crystal, space group, theory, density [g/cm³], ΔE vs. competing phases [meV atom⁻¹], cohesive energy (E_coh) [eV atom⁻¹], density of states at the Fermi level [per eV per atom]
PbTaSe2, P-6m2, DFT (r2SCAN), 9.25, -19, 4.72, 0.44